Computed values

We ran r²SCAN+rVV10 on a Cl atom (bonded to Si of the surface) of reacted ZrCl4 (split into Cl3FZr (with F from the slab, on F) and Cl (on Si)) on silicon (100) surface in the 2×1 reconstruction with one fluorine atom bonded to each dimer atom (surface concentration Γ = 0.85 nm⁻²) (remark: other products may be lower) and found that its distance from adsorbate Cl to the bonded surface Si atom is 2.05 Å and its height h above the top non-H atom of the adsorbate-free slab is 0.4 Å.